Simulation summary

Formula & Symmetry & Case & Method & Remark & A_iso(⁶⁹Ga) [MHz] & ⁶⁹Ga anisotropic hyperfine parameter b (A∥ = a + 2b) [MHz] \\
\hline
wurtzite gallium mononitride & P63mc, #186 & Mo interstitial, charge +3, spin 3/2, about Cs symmetry, nucleus: Ga with 4 N at 1.91 to 2.02 Å, 2.81 Å from the atom with the most spin & HSE06 & the isotropic part lacks core polarization & 6.56 & -0.37 \\
beta-gallium sesquioxide & - & vanadium on the Ga site, charge 0, spin 1, on the Ga site with 6 O at a mean 2.00 Å, about Cs symmetry, nucleus: Ga with 6 O at 1.94 to 2.08 Å, 3.11 Å from the atom with the most spin, mean of 2 alike & r2SCAN on HSE06 geometries & the isotropic part lacks core polarization; in a test radical the isotropic part was over 25% off the all-electron value & 25.6 & 0.77 \\